First-principles data

* wurtzite aluminum nitride, Hf<sub>Al</sub>-H<sub>i</sub> pair, charge +1, spin 1/2, about Cs symmetry, nucleus: Al with 4 N at 1.88 to 1.90 Å, 3.91 Å from the atom with the most spin, mean of 2 alike: r2SCAN on HSE06 geometries (remark: this charge is never the stable one) N↑ − N↓ in the atom's Voronoi cell 0.014 electrons
* β-Si<sub>3</sub>N<sub>4</sub>(0001) with NH<sub>2</sub> and NH coverages of 6.0 and 6.0 nm⁻², loss peak (mostly the N-H stretch of weakly hydrogen-bonded NH bonded to two Si) in the infrared difference spectrum (after less before, reacting groups only, field normal to the surface, 20 cm-1 line width) of the step N-H* + B2H6 → N-B2H5* + H2, cell area 1.5 nm²: r2SCAN+rVV10 (remark: not checked against measurements; the product may have lower forms) decrease in IR intensity per cell (single-line equivalent, matched by peak height) 22 km/mol
* amorphous mixed oxide of indium, gallium and zinc in the atomic proportions 1:1:4, In atom (bonded to 5 O; 3.93 Å from the defect) at an O vacancy with one H 4.2 Å away (charge -1; as H on metal; the missing O was bonded to 1 In and 3 Zn; the metals nearest to the vacant site are Ga at 1.5 Å, In at 1.8 Å, Zn at 2.5 Å, Zn at 2.6 Å and Zn at 3.3 Å): HSE06 on r2SCAN geometries (remark: such values missed their lab check, which had only other elements; a learned potential made the glass; metals trap two of the electrons, and in HSE06 such forms are almost never as stable as charge +1) ¹¹⁵In quadrupolar coupling constant C_Q -188 MHz
* Ni(iPr-amd)2 adsorbed on Al/Ni-terminated NiAl(110) precovered with 21.9 Ni per nm², 1.64 nm² cell, iPr-amd: N,N'-diisopropylacetamidinate: RPBE//rev-vdW-DF2 (remark: the same calculation in rev-vdW-DF2 missed its lab check on clean surfaces; may include the slab's own magnetism) adsorption energy, with more negative values meaning stronger binding -1.13 eV